DFT results

Within DFT (r2SCAN), AgTa₂Re₂O₁₂ (No. 5) is found to have a magnetic moment of 0.00 μB/atom.

Within r²SCANh, Ca₇SnNb₈F₄₈ (No. 8) (remark: the magnetic order is undecided) is found to have a magnetic moment of 0.12 μB/atom.

Within DFT (r2SCAN), Ni₃AuGe₄ (No. 6) is found to have a magnetic moment of 0.00 μB/atom.

Cu₄PSe₄I (No. 82) was studied in DFT (r2SCAN), where its magnetic moment equals 0.00 μB/atom.

BeSi₃As₂ (No. 36) was studied in DFT (r2SCAN), where its magnetic moment equals 0.00 μB/atom.

YFe₁₁Ge (No. 129) was studied in DFT (r2SCAN), where its magnetic moment equals 2.22 μB/atom.

Within DFT (r2SCAN), Zr₁₃N₁₄ (No. 12) is found to have a magnetic moment of 0.00 μB/atom.

Within DFT-PBEsol, Nb₃₂Ge₁₅B (No. 8) is found to have a magnetic moment of 0.00 μB/atom.